Formula, Space group, Case, Method, Result
monoclinic Lu₂Si₂O₇ (110) surface, C2/m, film 10.6 angstroms in thickness, GGA-PBEsol, ionization potential 6.65 eV
ZrIr₃, -, "(111)-oriented film, thickness ~9 Å, Cd replacing the outermost Ir atoms", GGA-PBE, work function 4.15 eV